DFT results

formula & space group & case & theory & result \\
\hline
tetragonal CaNb$_{2}$Ru$_{3}$ & P4/mmm & - & rev-vdW-DF2 & average volume per atom 17.2 Å³/atom \\
Ba2Cu3AgO4 & C2/m & +1% uniaxial strain along [010] & r2SCAN+rVV10 & average volume per atom 16.8 Å³/atom \\
YSi2 & P6/mmm & - & PBEsol+SOC & DOS within ~0.2 eV of E$_{F}$ 0.619 states/eV per atom \\
cubic CaCu$_{4}$In & F$\bar{4}$3m & -1.5% uniaxial strain along [001] & HSE03 & average volume per atom 16.1 Å³/atom \\
orthorhombic K$_{2}$P$_{2}$Pt & Cmcm & - & PET-OMAD-S (machine-learned potential) & enthalpy of formation -0.53 eV/atom \\
monoclinic AsGe$_{2}$Hg$_{2}$P$_{3}$ & C2 & - & HSEsol & computed minimum vertical band gap 0.680 eV; harmonic mean of the directional hole effective masses 0.103 m0 \\
orthorhombic Au$_{2}$V & Cmcm & - & HSEsol & magnetic moment per atom 0.00 μB per atom \\
hexagonal phosphorus trichloride & P6$_{3}$ & at 0.5 GPa & rVV10 & frequency of the lowest Γ-point optical mode (negative values denote imaginary frequencies) 58.01 cm⁻¹ \\